Simulation summary

[PBEsol] Rb₂PdI₂Br₄ [No. 139], neutral rubidium vacancy (VRb), relative to the pure elements, supercell of 36 atoms: defect formation energy = 3.8 eV
[r2SCAN] RaAlO6I [P312], neutral Al interstitial, 27-atom cell, from the pure elements (remark: doubtful: the cell's symmetry or starting geometry may have kept it from a lower structure): defect formation energy = 3.1 eV
[GAM] HfTa2Nb3N6 [P-6m2], neutral N interstitial, 48-atom cell, from the pure elements (remark: doubtful: it includes the strain energy of another functional's geometry): defect formation energy = 4.7 eV
[PBEsol] Sc3Cu4Sn2 [P31m], neutral Sn-on-Sc antisite, 27-atom cell, from the pure elements: defect formation energy = 1.9 eV
[optB88-vdW] Ag₄BiSb [No. 216], neutral nitrogen at an interstitial site (Nᵢ), relative to the pure elements, supercell of 24 atoms (remark: doubtful: it includes the strain energy of another functional's geometry): defect formation energy = 2.3 eV
[HSE06] SnGeSi [I-4m2], neutral Si vacancy (next to 4 Ge), 30-atom cell, from the pure elements (remark: doubtful: it includes the strain energy of another functional's geometry): defect formation energy = 3.0 eV
[rev-vdW-DF2] La₃Pt₄Zn₄ [No. 12], neutral interstitial lanthanum (Laᵢ), relative to the pure elements, supercell of 33 atoms (remark: doubtful: it includes the strain energy of another functional's geometry): defect formation energy = 2.1 eV
[HSE06] KTaO₃ (potassium metatantalate) [No. 221], neutral hydrogen at an interstitial site (Hᵢ), relative to the pure elements, supercell of 40 atoms (remark: doubtful: it includes the strain energy of another functional's geometry): defect formation energy = 1.6 eV